| Formula | Symmetry | System | Functional | Remark | Substitution energy [eV] |
|---|---|---|---|---|---|
| La2Ni4AlP3 | P-4m2, No. 115 | mercury substitutional on aluminum, on 1 of 4 sublattice sites | optB88-vdW | doubtful: it includes the strain energy of another functional's geometry | 1.74 |
| MgLa2Pd3As4 | P-4m2 | Cd substituting for Mg, 1 in 4 | optB88-vdW | doubtful: it includes the strain energy of another functional's geometry | 0.96 |
| MgAg2TeSe4 | Imma, No. 74 | indium substitutional on magnesium, on 1 of 4 sublattice sites | r2SCAN+SOC | doubtful: it includes the strain energy of another functional's geometry | 1.08 |
| BaTaSe3 | P63/mmc, No. 194 | strontium substitutional on barium, on 1 of 6 sublattice sites | PBEsol | - | 0.58 |
| niobium monosulfide | P3m1, No. 156 | sodium substitutional on niobium, on 1 of 18 sublattice sites | r²SCAN | - | -0.26 |
| AgAl5 | P-3m1, No. 164 | lead substitutional on aluminum (site 1 of 3), on 1 of 20 sublattice sites | HSE06 | - | 1.53 |
| MoNiP | Pnma, No. 62 | vanadium substitutional on molybdenum, on 1 of 8 sublattice sites | MACE-MPA-0 (machine-learned potential) | - | -0.50 |
| Hf2ZrS4Se2 | P3m1, No. 156 | bromine substitutional on selenium (next to 3 Hf), on 1 of 8 sublattice sites | HSE06+D3(BJ) | - | 0.02 |
| SrMgCu2Si2 | P-3m1, No. 164 | tin substitutional on magnesium, on 1 of 4 sublattice sites | LDA | - | 1.44 |
| calcium stannate | R-3, No. 148 | phosphorus substitutional on tin, on 1 of 8 sublattice sites | HSE06 | - | 2.01 |
| ordered Sn0.1875Ge0.8125 | Cm, No. 8 | indium substitutional on tin (site 1 of 3), on 1 of 6 sublattice sites | HSE06 | doubtful: it includes the strain energy of another functional's geometry | 0.49 |
| BaSi2 | P4332 | Na substituting for Si, 1 in 16 | r²SCAN | doubtful | 1.00 |